1. HfSnSiO6 (P2, No. 3), ε_[010] = +1.5%, uniaxial: PBEsol electron effective mass 0.82 m₀